First-principles data

When a complex of a substitutional zinc impurity and a hydrogen interstitial defect in c-Si (lowest-energy configuration for each charge state) is calculated with HSE06 (remark: it may have changed its form), the formation energy shift for q = 0 under -2% in-plane biaxial strain on (001), energetically preferred orientation is 77 meV and the formation energy shift for q = 0 under +2% in-plane biaxial strain on (001), energetically preferred orientation is -241 meV.
We ran HSE06 on B on Ga's site next to Ga on As's site in zinc-blende GaAs (F-43m) (in its lowest form at each charge) (remark: it may have changed its form; a charge isn't stable at this strain) and found that its ΔE$_f$ at -2% biaxial strain in the (001) plane, lowest-energy defect orientation, q = +1, E$_F$ = E$_{VBM}$ is -112 meV.